Computed values

compound	symmetry	system	functional	defect's formation energy in mid-gap, under the growth that favours it [eV]
Br2O2Sn3	#63	interstitial hydrogen	the study of a defect (r²SCAN+rVV10, against HSE06's band edges)	1.45
PtCOI2	C2/c	B on C's site	the study of a defect (r²SCAN+rVV10, against HSE06's band edges, with one trapped carrier's self-interaction removed)	2.59
Cd3GeTe4	P-43m	interstitial H	the study of a defect (r²SCAN, against HSE06's band edges, with one trapped carrier's self-interaction removed)	0.94
BeCdS4Si	#82	lithium at the beryllium position	the study of a defect (r²SCAN+rVV10, against HSE06's band edges, with one trapped carrier's self-interaction removed)	0.28
Li2HgGeO4	Pmn21	interstitial H	the study of a defect (r²SCAN, against HSE06's band edges)	0.12
MgGa2O4	P4122	N on O's site	the study of a defect (r²SCAN, against HSE06's band edges)	2.54
CuRbTe	#194	interstitial hydrogen	the study of a defect (r²SCAN, against HSE06's band edges, with one trapped carrier's self-interaction removed)	1.32
Al6As4Se4Zn	#6	beryllium at the aluminum position	the study of a defect (r²SCAN+rVV10, against HSE06's band edges)	0.22
CdKNaTe2	#36	interstitial hydrogen	the study of a defect (r²SCAN+rVV10, against HSE06's band edges)	1.83
O8SSr9	#164	rubidium at the strontium position	the study of a defect (r²SCAN, against HSE06's band edges)	0.43
AlInSiTe4	#23	interstitial hydrogen	the study of a defect (r²SCAN+rVV10, against HSE06's band edges)	1.63
Cd2Cs2MgTe4	#72	sodium at the cadmium position	the study of a defect (r²SCAN+rVV10, against HSE06's band edges)	-0.11